First-principles data

Within PBEsol, wurtzite-type AlN with gallium substituted on 83.3% of the cation sites (no applied stress, one SQS realization with cell contents Ga₄₀Al₈N₄₈) (remark: the same calculation in r2SCAN+rVV10 missed its lab check) is found to have an electromechanical coupling kt² of 1.9 %.